Formula & Space group & Functional & Result \\
\hline
hexagonal Ir$_3$Y$_7$ & P6$_3$mc & DFT-r2SCAN & real part ε$_1$ of the complex permittivity for 633 nm light -2.4; dielectric loss factor ε″ at 633 nm wavelength 17 \\
orthorhombic Ca$_3$Cu$_2$Ga$_9$ & Immm & DFT-r2SCAN & small-sphere absorption in water over the 400–700 nm range 11 μm²/μm³; small-sphere absorption in water over the 700–1350 nm range 3.6 μm²/μm³ \\
tetragonal Ag$_2$Cl$_4$CsLi & I-42m & r²SCAN+rVV10 & formation enthalpy -1.41 eV/atom \\
RhPt3Ga & Cmcm & DFT-r2SCAN & interband contribution to ε$_2$ at 3 eV 16; interband contribution to ε$_2$ at 5 eV 6.2 \\
cubic F$_6$MoNaTl$_2$ & Fm-3m & r²SCAN+U & T$_{CW}$ -0.65 K \\
tetragonal AgAuBa$_4$ & P4/mmm & DFT-r2SCAN & wavelength of the dip in R(λ) 450 nm; reflectivity at the dip wavelength 13 % \\
monoclinic BaS$_4$W & P2$_1$/c & r²SCAN+rVV10 & bulk-to-shear modulus ratio 2.56; P-wave velocity V$_P$ 3.16 km s⁻¹; v$_t$ 1.60 km s⁻¹; Debye sound velocity v$_D$ 1.79 km s⁻¹; characteristic Debye temperature Θ 176 K; κ$_L$,min 0.38 W/(m K) \\
triclinic Co$_2$O$_7$P$_2$ & P-1 & r²SCAN+U & main component V$_{zz}$ of the EFG tensor at Co 9.24 ×10²¹ V/m²; Co quadrupolar asymmetry parameter η$_Q$ 0.53; abs(C$_Q$) for Co 93.8 MHz; highest pure quadrupole resonance frequency of cobalt 19.5 MHz; main component V$_{zz}$ of the EFG tensor at P 6.59 ×10²¹ V/m²; P quadrupolar asymmetry parameter η$_Q$ 0.06 \\